{"formula": "CoNi5", "sg": "P4/mmm", "case": "-1.6% uniaxial strain along [110]", "xc": "MEAM (force field)", "remark": "without LO-TO splitting", "highest optical phonon frequency at Γ [cm-1]": 320}